freestanding (010)-oriented HfO₂ thin film 6 cation layers thick, cut from the ferroelectric orthorhombic Pca2_1 phase, top and bottom surfaces each with 2 adsorbed NH₃ per 26 Å² cell, polar direction c; one-shot HSE06 on r2SCAN+rVV10 orbitals and geometries (remark: not checked against measurements; sensitive to the arrangement of H; the k-mesh can miss a band edge); mean electron affinity χ of the two faces, referenced to the bulk conduction band minimum -0.23 eV
amorphous InGaZnO4, O atom (bonded to 1 In, 1 Ga and 1 Zn; 2.97 Å from the defect) at an O vacancy (charge +2; the missing O was bonded to 2 Ga and 1 Zn; nearest metals Zn at 1.9 Å, Ga at 2.1 Å, Ga at 2.7 Å, In at 3.6 Å and Ga at 3.8 Å); r2SCAN (remark: such values missed their lab check; a learned potential made the glass; includes a lasting rearrangement of the glass); ¹⁷O NMR quadrupolar coupling parameter C_Q 4.71 MHz; EFG asymmetry parameter η 0.23
quartz (SiO₂) (space group P3₂21), defect pair of an interstitial H atom and an interstitial F atom, spin-polarized, total moment 1 μB at charge state -1 and 0 μB at charge state -2; r2SCAN (remark: one charge is never the lowest (negative U); the pair isn't bound at some charges; such energies were too low in their lab check); vertical electron photoionization energy of the defect in charge state -2 3.97 eV; vertical emission energy for radiative capture of a hole by the defect in charge state -2 2.63 eV
wurtzite AlN with Ca on 8.33% of the cation sites and Zr on 8.33% of the cation sites, (0001) film at +3% biaxial strain, one quasi-random Al40Ca4Zr4N48 cell; r2SCAN+rVV10 (remark: this method missed its lab check); electromechanical coupling coefficient k_t² 20.6 %
the gas-phase dissociation TaCl4I⁻ → TaCl3I⁻ + Cl; ωB97M-V//ωB97X-D3(BJ) (remark: not checked against measurements); 0 K dissociation energy 4.25 eV
amorphous 3:2:1 indium-gallium-zinc oxide, O atom (bonded to 2 In, 1 Ga and 1 Zn; 2.43 Å from the defect) at an O vacancy (charge 0; the missing O was bonded to 2 In and 2 Ga; nearest metals In at 1.9 Å, Ga at 2.2 Å, In at 2.3 Å, Ga at 2.4 Å and In at 2.9 Å); r2SCAN (remark: not checked against measurements; a learned potential made the glass; with the core hole its sign may differ); initial-state O 1s core-level binding energy shift relative to the O average in the defect-free film 0.59 eV; initial-state O 1s core-level binding energy shift relative to the same atom in the defect-free structure 0.33 eV
bare Ru(0001), Mo atom (bonded to 5 C, and to 4 Ru of the surface) of intact adsorbed Mo(C6H6)2, coverage 0.99 per nm²; r2SCAN ΔSCF on r2SCAN+rVV10 geometries (remark: not checked against measurements; partly dissociated, with a bond stretched by over 18%; at best metastable, as a reacted form is lower; less sure for a transition metal in a compound); XPS chemical shift of Mo 3d5/2 vs. Mo bonded to 12 C in Mo(C₆H₆)₂(g) (adsorbate-free surface work function added) 0.42 eV; initial-state Mo 3d5/2 CLS vs Mo bonded to 12 C in Mo(C₆H₆)₂(g), after adding Φ of the adsorbate-free surface 3.30 eV; core-hole screening part of ΔEB(Mo 3d5/2) relative to Mo coordinated by 12 C in Mo(C₆H₆)₂(g), with the adsorbate-free work function Φ added -2.88 eV
rutile SnO2 (space group P42/mnm), N on O's site, charge +1, spin 1, about Cs symmetry; PBEsol on HSE06 geometries (remark: this charge is never the stable one); integrated spin density summed over all N sites 1.46 electrons; integrated spin density summed over all O sites 0.55 electrons; integrated spin density summed over all Sn sites -0.01 electrons
H-covered Si(110) surface, apart from the reacting sites, reaction GeH3Cl(g) → GeH3* + Cl* (dissociative adsorption) at two bonded surface atoms (bare Si and bare Si), periodic surface cell, 1.25 nm²; transition-state theory on HSE06-D3(BJ)//r2SCAN+rVV10 (remark: r2SCAN+rVV10 missed its lab check on barriers); lg(k/s⁻¹), adsorbed state → TS, at 1000 °C 12.0
Mo(110): cyclo[C(CH₃)CH₂CH₂CH₂CH₂CH]* → cyclo[C(CH₃)CH₂CH₂CH₂CHCH]* + H*; harmonic transition-state theory on RPBE//rev-vdW-DF2; lg(k_rev/s⁻¹) at 300 °C, site-normalised, unit coverages 7.7; log10 of the reactive sticking probability at 300 °C -7.4
Ti replacing Sc at the Σ3 (112) symmetric tilt boundary about [11̄0] in Cu3Au-type Al₃Sc, Γ = 1/1.64 atoms/nm²; RPBE (remark: not checked against measurements; the cut leaves faces that lie above the crystal's plain ones); Rice-Wang embrittlement energy per solute atom, signed negative for embrittlers and positive for cohesion enhancers, solute not redistributed after cleavage 0.63 eV
MnCl2(10-14), reaction Mn(CH3)2* → Mn vacancy + Mn(CH3)2(g) at a top Mn atom (originally bonded to 5 Cl), 1.58 nm² cell; ωB97M-V//r2SCAN+rVV10 (remark: not checked against measurements; a state may be metastable); E_des of the etch product 2.05 eV
a free-standing (101) film of 6 cation layers cut from polar orthorhombic (Pca21) ZrO2, polar axis c, bare; PBEsol on r2SCAN+rVV10 geometries (remark: not checked against measurements); bulk energy of the parent phase with respect to monoclinic P21/c bulk 52.3 meV per cation
otherwise H-covered Ge(001)-2×1, reaction GeH4(g) → GeH3* + H* (dissociative adsorption; GeH3 goes to the Ge atom and H to the Sn atom) at the two atoms of one dimer (bare Ge and bare Sn), 2.56 nm² cell; HSE06-D3(BJ)//r2SCAN+rVV10 with a ωB97M-V cluster correction (remark: not checked against measurements); E_ads before reaction (negative = bound) -0.45 eV
zircon-type ZrSiO₄, defect pair of an interstitial H atom and a missing O atom, most favourable atomic arrangement for each defect charge; r2SCAN (remark: not checked against measurements); relaxation volume (charge state -3, electron reservoir at the VBM) 6.0 Å³; charge-state -3 relaxation volume, Fermi level pinned to the conduction band edge -7.2 Å³; dE_f/dε_∥ ((001) biaxial strain, tension positive, charge state -3, EF = E_VBM) -29 meV/%; dE_f/dε for uniaxial stress ∥ [100] (ε > 0 in tension, q = -3, EF = E_VBM, min. over orientations) -51 meV/%; formation energy change per unit tensile strain under [100] uniaxial stress, highest value over orientations, q = -3, EF at the valence band maximum 23 meV/%
As dangling bond (backed by two Ga and one As) near the interface of Al2O3 on As-terminated GaAs(001), 1.2 Å into the GaAs from interface 1, the upper As-terminated (001) face of GaAs against Al2O3, total charge 0, reaction: As• + H2 → As-H + H; LC-ωPBE (remark: one path at one site in one model; the dangling bond's spin starts on another atom; the released atom ends up bonded, not free; not checked against measurements); energy of the initial state with respect to the neutral dangling bond plus free H₂ -0.39 eV; FS energy referenced to the separated reactants, neutral dangling bond and gas-phase H₂ -0.53 eV; energy of the separated products relative to the separated reactants 1.45 eV
amorphous In-Ga-Zn oxide (In:Ga:Zn = 2:3:1), O atom (bonded to 1 In, 2 Ga and 1 Zn at 1.84 to 2.25 Å), defect-free, quenched sample 2; HSE06 on r2SCAN geometries (remark: such values missed their lab check; a learned potential made the glass); ¹⁷O NMR quadrupolar coupling parameter C_Q 3.08 MHz
SiH₂Br₂ adsorbed on the W(110) surface; optB88-vdW//rev-vdW-DF2 (remark: the same calculation in rev-vdW-DF2 missed its lab check; some starts fell apart, so it may be short-lived); surface binding energy of the adsorbate, Eb (negative if bound) -2.70 eV; formation energy (gas-phase references: HBr, SiH₄, H₂) -4.26 eV
Ir self-adatom on fcc Ir(111), unreconstructed surface; r2SCAN (remark: this method missed its lab check; uses lower magnetic states in which it wasn't relaxed); diffusion barrier Em 0.36 eV; activation energy of diffusion, formation plus migration 2.20 eV
one Zn atom on free-standing pristine monolayer 1H-MoTe2; rev-vdW-DF2 on r2SCAN+rVV10 geometries (remark: not checked against measurements); ΔE‡ for passage through the sheet, relative to the landing site 2.28 eV
amorphous 3:1:1 indium-gallium-zinc oxide, O atom (bonded to 2 In and 2 Ga; 3.80 Å from the defect) at an O vacancy holding two H (charge +2; as one H on metal and a hydroxyl; the missing O was bonded to 1 In and 3 Zn; nearest metals In at 2.0 Å, Zn at 2.1 Å, Zn at 2.3 Å, Zn at 2.8 Å and Zn at 3.1 Å); HSE06 on r2SCAN geometries (remark: such values missed their lab check; a learned potential made the glass); ¹⁷O NMR quadrupolar coupling parameter C_Q 3.95 MHz
Rh/Rh(111), single adatom at an A-type step; transition-state theory on PBEsol (remark: the same calculation in r2SCAN+rVV10 missed its lab check on barriers); jump rate per path parallel to the step at its foot, 25 °C 0.29 s⁻¹; jump rate per path parallel to the step at its foot, 100 °C 130 s⁻¹; jump rate per path parallel to the step at its foot, 250 °C 140000 s⁻¹; jump rate per path parallel to the step at its foot, 400 °C 6.7e+06 s⁻¹
Bi_i in amorphous Si₃N₄, averaged over the lowest-energy site in each cell; r2SCAN (remark: not checked against measurements; a learned potential made the glass; the guest binds to a flaw of the glass in some cells); (+3/+2) thermodynamic transition level above the valence band edge 0.92 eV; (+2/+1) thermodynamic transition level above the valence band edge 1.11 eV; (+1/−1) thermodynamic transition level above the valence band edge 1.94 eV
hydroxylated tetragonal SrTiO3(001), SrO-ended, with 3.3 OH that bridge two Sr and 3.3 lattice OH per nm², surface Ti atom (bonded to 6 O; 3.6 Å below the surface's top heavy atom; one of 4 alike); HSE06 ΔSCF on r2SCAN+rVV10 geometries (remark: its lab check passed, but had no case like this; the real surface's full reconstruction is left out; the surface is metastable, as it has a lower form; its calibration, in a metal, may not carry over; less sure for a transition metal in a compound); Ti 2p3/2 binding energy (referenced to the vacuum level, calibrated to one measured line) 460.95 eV